At the r2SCAN+U+rVV10 and HSE06 level, FeC6O4Cl2·3H2O (space group C2/c) shows a frequency of the most intense IR-active phonon of 3490 cm^-1, a maximum IR mode intensity of 3596 km/mol, a ΣI_IR of 19341 km/mol and a frequency of the highest polar LO mode of 3675 cm^-1.
At the r2SCAN level, SrAl2SiO3N2 (space group P212121) shows a √⟨u_a²⟩ of Si at 298 K of 0.057 Å, a u_rms(Si) along b at 298 K of 0.058 Å, a root mean square atomic displacement (Si, ∥ c, 298 K) of 0.061 Å, a √⟨u_a²⟩ of O at 298 K of 0.092 Å, a u_rms(O) along b at 298 K of 0.094 Å and a root mean square atomic displacement (O, ∥ c, 298 K) of 0.082 Å.
According to r2SCAN+rVV10, PbFCl-type calcium hydride bromide has a calculated VBM–CBM gap of 4.42 eV.
At the r2SCAN+U level, LTT La2NiO4 (at 300 K) shows a median MFP of heat-carrying phonons of 14 nm, a median phonon group velocity (heat-carrying modes) of 2.9 km s⁻¹ and a κ-weighted median phonon relaxation time of 4.2 ps.
At the r2SCAN+rVV10 level, NaSrAs (space group P-62m) (at 600 K) shows a frequency ω at which the normalized cumulative κL of 100 nm grains reaches 50% of 60 cm^-1 and a frequency ω at which the normalized cumulative κL of 100 nm grains reaches 90% of 119 cm^-1.
At the r2SCAN + spin-orbit coupling level, mobile holes (h⁺) in Ba2DyBiO6 (space group Fm-3m) shows a maximum power factor per unit relaxation time (PF/τ) at 300 K of 33 ×10¹⁰ W/(m K² s), a maximum power factor per unit relaxation time (PF/τ) at 600 K of 58 ×10¹⁰ W/(m K² s) and a maximum power factor per unit relaxation time (PF/τ) at 900 K of 72 ×10¹⁰ W/(m K² s).
At the r2SCAN+rVV10 level, RbLiLa2Se4 (space group Cmcm) shows a phonon cutoff frequency of 394 cm^-1, an average phonon frequency of 140 cm^-1, a Debye temperature θD from the average phonon frequency of 268 K, a maximum phonon gap width Δω_max of 104 cm^-1, a zero-point vibrational energy (ZPVE) of 26.0 meV per atom and a specific heat at constant volume at 298 K of 0.277 J/(g K).
At the r2SCAN and r2SCAN+rVV10 level, ordered Mg0.25Hg0.75S (space group P-43m) (remark: signs depend on the cell's orientation) shows an electronic term of the EO tensor element r41 of -3.55 pm/V.